Calculated properties

According to r2SCAN, an O atom (of a hydroxyl; neighbours Zn at 1.94 Å (which has 4 O), Zn at 2.05 Å (6 O); H at 0.975 Å; 0.97 Å from the defect) at interstitial H (charge -1; as a hydroxyl; nearest metals Zn at 2.2 Å, Zn at 2.5 Å, Ga at 2.7 Å, Ga at 2.8 Å and Ga at 3.0 Å) in amorphous Ga-Zn oxide (Ga:Zn = 1:1) (remark: not checked against measurements; a learned potential made the glass; metals trap two of the electrons; without the cell's charged background, about 0.2 eV higher per unit of positive charge; with the core hole its sign may differ) has an O 1s XPS binding energy shift (initial-state approximation) referenced to the mean of all O sites in the defect-free film of 0.03 eV and an initial-state oxygen 1s core-electron binding energy minus that of the same atom without the defect of -0.16 eV.
At the r2SCAN level, an O atom (bonded to 2 In and 1 Zn; 3.57 Å from the defect) at interstitial H (charge +1; as a hydroxyl; nearest metals In at 2.6 Å, In at 2.7 Å, In at 2.8 Å, In at 2.9 Å and In at 3.1 Å) in amorphous In-Zn-O with In:Zn = 5:1 (remark: not checked against measurements; a learned potential made the glass; without the cell's charged background, about 0.2 eV higher per unit of positive charge; with the core hole its sign may differ) shows an O 1s XPS binding energy shift (initial-state approximation) referenced to the mean of all O sites in the defect-free film of -0.44 eV and an initial-state oxygen 1s core-electron binding energy minus that of the same atom without the defect of 0.11 eV.
At the r2SCAN level, an O atom (bonded to 3 Ga; 3.04 Å from the defect) at an O vacancy with two H 2.7 and 4.2 Å away (charge +2; as one H on metal and a hydroxyl; the missing O was bonded to 3 Ga; the metals nearest to the vacant site are Ga at 2.0 Å, Ga at 2.1 Å, Ga at 2.4 Å, Ga at 2.8 Å and Ga at 3.4 Å) in amorphous Ga-Zn-O with Ga:Zn = 5:1 (remark: not checked against measurements; a learned potential made the glass; without the cell's charged background, about 0.2 eV higher per unit of positive charge; with the core hole its sign may differ) shows an O 1s XPS binding energy shift (initial-state approximation) referenced to the mean of all O sites in the defect-free film of 0.69 eV and an initial-state oxygen 1s core-electron binding energy minus that of the same atom without the defect of 0.42 eV.
At the r2SCAN level, an O atom (bonded to 1 In and 2 Ga; 3.40 Å from the defect) at an O vacancy holding two H (charge +2; as one H on metal and a hydroxyl; the missing O was bonded to 3 Ga; nearest metals Ga at 1.8 Å, Ga at 2.3 Å, Ga at 2.7 Å, Ga at 3.0 Å and Ga at 3.0 Å) in amorphous In-Ga oxide (In:Ga = 1:2) (remark: not checked against measurements; a learned potential made the glass; without the cell's charged background, about 0.2 eV higher per unit of positive charge; with the core hole its sign may differ) shows an O 1s XPS binding energy shift (initial-state approximation) referenced to the mean of all O sites in the defect-free film of -0.22 eV and an initial-state oxygen 1s core-electron binding energy minus that of the same atom without the defect of 0.20 eV.
According to r2SCAN, an O atom (bonded to 2 In and 1 Ga; 3.56 Å from the defect) at interstitial H (charge -1; as a hydroxyl; nearest metals In at 2.6 Å, In at 2.6 Å, Ga at 2.7 Å, In at 2.7 Å and Ga at 3.0 Å) in amorphous In-Ga-Zn oxide (In:Ga:Zn = 3:2:1) (remark: not checked against measurements; a learned potential made the glass; it may ionize in a larger cell; metals trap two of the electrons, and in HSE06 such forms are almost never as stable as charge +1; without the cell's charged background, about 0.2 eV higher per unit of positive charge; with the core hole its sign may differ) has an O 1s XPS binding energy shift (initial-state approximation) referenced to the mean of all O sites in the defect-free film of -0.08 eV and an initial-state oxygen 1s core-electron binding energy minus that of the same atom without the defect of 0.03 eV.
At the r2SCAN level, an O atom (bonded to 2 In and 1 Ga; 3.81 Å from the defect) at an O vacancy holding one H (charge +1; as H on metal; the missing O was bonded to 2 In and 1 Ga; nearest metals In at 1.9 Å, Ga at 2.0 Å, In at 2.5 Å, In at 3.4 Å and In at 3.4 Å) in amorphous In-Ga oxide (In:Ga = 2:1) (remark: not checked against measurements; a learned potential made the glass; without the cell's charged background, about 0.2 eV higher per unit of positive charge; with the core hole its sign may differ) shows an O 1s XPS binding energy shift (initial-state approximation) referenced to the mean of all O sites in the defect-free film of 0.03 eV and an initial-state oxygen 1s core-electron binding energy minus that of the same atom without the defect of -0.03 eV.
At the r2SCAN level, an O atom (neighbours Ga at 1.84 Å (which has 4 O), Ga at 1.90 Å (5 O), In at 2.13 Å (5 O)) in amorphous In-Ga-O with In:Ga = 1:5 (melt-quench model no. 5, without defects) (remark: not checked against measurements; a learned potential made the glass) shows an O 1s XPS binding energy shift (initial-state approximation) referenced to the mean of all O sites in the defect-free film of 0.19 eV.
At the r2SCAN level, an O atom (bonded to 1 In and 3 Zn; 3.67 Å from the defect) at interstitial H (charge +1; as a hydroxyl; nearest metals Zn at 2.4 Å, Zn at 2.4 Å, Zn at 2.5 Å, Zn at 2.5 Å and In at 3.0 Å) in amorphous In-Zn oxide (In:Zn = 1:3) (remark: not checked against measurements; a learned potential made the glass; includes a lasting rearrangement of the glass; without the cell's charged background, about 0.2 eV higher per unit of positive charge; with the core hole its sign may differ) shows an O 1s XPS binding energy shift (initial-state approximation) referenced to the mean of all O sites in the defect-free film of 0.29 eV and an initial-state oxygen 1s core-electron binding energy minus that of the same atom without the defect of 0.16 eV.